Simulation summary

compound  space group  case  theory  remark  magnetic moment [μB/atom]
CSTl₂V  P6̄m2  -  r²SCAN  -  0.20
CoCu  R-3m  (11-20) surface, 5.0 Å film  GGA-PBE  -  0.89
AgCo  P6̄m2  -  DFT-LDA  -  0.83
As₂Br₂TaV  -  ultrathin sheet  GGA-PBEsol  -  0.18
CoNiPd₂(110) surface  Pmmm  6.4 Å thick layer  GGA-PBEsol  doubtful: the cells may differ in a second way, such as a distortion that only some of them made, so their differences needn't come from the stated change  0.91
Fe2As  P-62m  -  revPBE  -  1.05
VO2  -  (100) film, about 9 Å thick, with Se for the outermost O  GGA-PBEsol  -  0.35
Cs₂F₆Mn  Fm3̄m  -  GGA-PBE  -  0.33
CoCu₂  -  slab cut parallel to the (0001) plane, approximately 13 Å thick, {111} in cubic notation, with silver replacing the outermost copper  GGA-PBE  -  0.56
Cl₈K₄MnNa₂  I4/mmm  -  r²SCAN  -  0.33
B₂Co₂FeNi(110) surface  Fmm2  7.2 Å thick layer  BLYP  -  0.75
Pd  -  slab cut parallel to the (111) plane, thickness ≈ 11 Å, Ni substituted for the outermost Pd  GGA-PBEsol  -  0.53
Cl₄FeMn  C2/m  ultrathin sheet, layer count 2  rVV10  -  1.50
V2Pt5NiSi8  Pm  -  r²SCAN  -  0.23
ClCr₂I₅  -  ultrathin sheet  WC  -  0.75
Al₂BiO₆Ti  R3  -  GGA-PBE  -  0.10